Computed values

Calculations on S substituting for P in tetragonal CeRu2P2 in I4/mmm (1/10 substitution) with HSE06 hybrid DFT yield a substitution energy E_sub of 1.36 eV.
Calculations on orthorhombic EuH2 (010) in Pnma (slab thickness = 7.3 Å) with r2SCAN meta-GGA yield an EA of 1.49 eV.
With DFT (PBEsol), we obtain for tetragonal Sc2Pd2Ag in P4/mbm (remark: without LO-TO splitting) a highest Γ-point phonon frequency of 263 cm^-1.
With DFT (PBEsol), we obtain for tetragonal La2AsSe (110) in P4/mmm (slab thickness = 12.1 Å) a calculated energy gap of 0.00 eV.